First-principles data

3C-SiC, Al_Si defect, charge -1, defect conc. 1E20 cm-3, w/o free-carrier scattering; HSE06 (partly with r2SCAN force constants) + T-matrix and Boltzmann transport (remark: the same calculation in r2SCAN missed its lab check on dopants that give free carriers); mean rate of pure mass-difference scattering of phonons by defects at 2 THz: 0.00010 ns⁻¹; mean rate of pure mass-difference scattering of phonons by defects at 3 THz: 0.00056 ns⁻¹; mean rate of pure mass-difference scattering of phonons by defects at 4 THz: 0.0019 ns⁻¹; mean rate of pure mass-difference scattering of phonons by defects at 6 THz: 0.013 ns⁻¹; mean rate of pure mass-difference scattering of phonons by defects at 8 THz: 0.075 ns⁻¹; mean rate of pure mass-difference scattering of phonons by defects at 12 THz: 0.38 ns⁻¹